Calculated properties

compound, space group, theory, result
Rb2YbMgAs2, P-4m2, r2SCAN+rVV10 shifted to the HSE06 gap, refractive index at long wavelengths 2.57; electronic permittivity 6.60; refractive index at 589 nm 2.72; birefringence at long wavelengths 0.099; birefringence at 589 nm 0.021; onset of direct absorption at 1 per μm 1.61 eV
orthorhombic Sr4NiTaO8, "Cmmm, orthorhombic", r2SCAN+U, mean Bader basin volume (Sr) 16.5 Å³; mean Bader basin volume (Ni) 7.4 Å³; mean Bader basin volume (Ta) 8.6 Å³; mean Bader basin volume (O) 13.9 Å³